Crystal	Space group	Functional	Result
tetragonal Ga₂CuTi₃	P4/mmm, No. 123	DFT-r2SCAN	electrons per atom (filled shells, Ga 4p) 2.4; band centre from the Fermi level (filled shells, Ga 4p) -3.28 eV
orthorhombic SnCuYSe₃	Cmcm, No. 63	DFT-r2SCAN	electrons per atom (filled shells, Y 4d) 1.9; electrons per atom (filled shells, Cu 3d) 9.7; band centre from the valence band top (filled shells, Cu 3d) -2.04 eV; electrons per atom (filled shells, Sn 5s) 1.9; band centre from the valence band top (filled shells, Sn 5s) -5.99 eV; electrons per atom (filled shells, Sn 5p) 1.5
CaLa2Sn9	P4/mmm	DFT-r2SCAN	electrons per atom (filled shells, La 5d) 2.4; band centre from the Fermi level (filled shells, La 5d) -2.95 eV; electrons per atom (filled shells, La 4f) 0.2; band centre from the Fermi level (filled shells, La 4f) -1.25 eV; electrons per atom (filled shells, Sn 5s) 1.6; band centre from the Fermi level (filled shells, Sn 5s) -7.04 eV
rhombohedral Nb₃C₂	R-3c, No. 167	DFT-r2SCAN	electrons per atom (filled shells, Nb 4d) 4.0; band centre from the Fermi level (filled shells, Nb 4d) -3.19 eV; electrons per atom (filled shells, C 2p) 3.2; band centre from the Fermi level (filled shells, C 2p) -4.30 eV